DFT results

Within r2SCAN+rVV10, C10H8F3NO3S in P2_1 is found to have an electron effective mass of 4.80 m_0.

Within r2SCAN+rVV10, BaBiSe3 in C2/m is found to have an electron effective mass of 0.19 m_0.

Within r2SCAN+rVV10, aluminium antimonide is found to have an electron effective mass of 0.35 m_0. As measured, it has an electron mass of 0.39 m_e (300 K).

Within r2SCAN+rVV10, platinum disulphide in Pbca is found to have an electron effective mass of 0.66 m_0.

Sr3GaSb3 in P2_1/c was studied in r2SCAN+rVV10, where its electron effective mass equals 0.64 m_0.

Within r²SCAN, Na2PbHgF8 in P2/m is found to have an electron effective mass of 0.88 m_0.

Within r2SCAN+rVV10, C2H7NaO4S2 in Pna2_1 is found to have an electron effective mass of 0.95 m_0.

Within r2SCAN+rVV10, Tl2ZrBr5F in I4mm is found to have an electron effective mass of 1.50 m_0.

LaSmNI2Br in C2/m was studied in r2SCAN+rVV10, where its electron effective mass equals 1.20 m_0.

Within r²SCAN, Li4SnIrO6 in C2 is found to have an electron effective mass of 18.00 m_0.

Within r2SCAN+U, Fe7Ti3O15 in Cc is found to have an electron effective mass of 13.00 m_0.

BaAl2Se4 in Cccm was studied in r2SCAN+rVV10, where its electron effective mass equals 0.56 m_0.

RbBi3O4Br2 in Amm2 was studied in r²SCAN, where its electron effective mass equals 0.54 m_0.

Within r2SCAN+rVV10, HgP in R-3m is found to have an electron effective mass of 0.12 m_0.

Within r2SCAN+rVV10, RbAg3HfSe4 in P-43m is found to have an electron effective mass of 0.30 m_0.

Rb3NaS2 in Ibam was studied in r2SCAN+rVV10, where its electron effective mass equals 0.34 m_0.

Within r2SCAN+U, NaTiCl2F2 in C2/c is found to have an electron effective mass of 13.00 m_0.

Within r2SCAN+rVV10, BaP in Pbca is found to have an electron effective mass of 0.69 m_0.

Rb2K5Au3O2 in I4/mmm was studied in r²SCAN, where its electron effective mass equals 0.56 m_0.

CaHfGeO5 in C2/c was studied in r²SCAN, where its electron effective mass equals 0.46 m_0.

Within r²SCAN, Rb2Ga4O7 in P-31m is found to have an electron effective mass of 0.30 m_0.

Fe(SO4)F in P-1 was studied in r2SCAN+U, where its electron effective mass equals 22.00 m_0.

Within r²SCAN, Na2ZrSe3 in C2/m is found to have an electron effective mass of 0.83 m_0.

Within r2SCAN+U+rVV10, Fr2Mn3Cl8 in C2/m is found to have an electron effective mass of 0.46 m_0.

CmMnSbO in P4/nmm was studied in r²SCAN, where its electron effective mass equals 2.50 m_0.

CoMnO4 in C2/m was studied in r2SCAN+U+rVV10, where its electron effective mass equals 1.10 m_0.

C12H12N4S2 in P2_1/c was studied in r2SCAN+rVV10, where its electron effective mass equals 2.60 m_0.

Within r2SCAN+rVV10, USnS4 in C2/m is found to have an electron effective mass of 3.90 m_0.

Tl3PrPm2Te6 in C2/m was studied in r2SCAN+rVV10, where its electron effective mass equals 0.57 m_0.

FrK3S2 in Pmc21 was studied in r2SCAN+rVV10, where its electron effective mass equals 0.31 m_0.

LuPSe4 in P-1 was studied in r2SCAN+rVV10, where its electron effective mass equals 0.70 m_0.

LaMnInSe3 in Pnma was studied in r2SCAN+rVV10, where its electron effective mass equals 2.40 m_0.